HISS predicts that tetragonal Ta₂PdRu₅Si₄ (I4/mmm, no. 139) (remark: doubtful) has an energy of mixing from TaRu3Si2 and TaPd3Si2 in the P4/mmm structure of -3.421 meV/atom.